Calculated properties

Within r2SCAN ΔSCF energy and orbital transition dipole, with a fixed refractive index, hexagonal boron nitride strained by (+0.8%, +1.8%) with C replacing the B atoms at (-1,-1), (0,0), (1,0), (1,1) and the N atoms at (-1,-1), (0,0), (1,0) and with Be replacing the B atom at (0,-1) is found to have a spontaneous emission lifetime of 1.62 ns.